Simulation summary

Task: estimate the GGA-PBE result for 1T-palladium ditelluride (remark: doubtful: it includes the strain energy of another functional's geometry).
Answer: ΔEf -0.27 eV/atom
In experiments on it, the formation enthalpy is -75.75 kJ/mol, or -0.2617 eV/atom (298.15 K, solution calorimetry).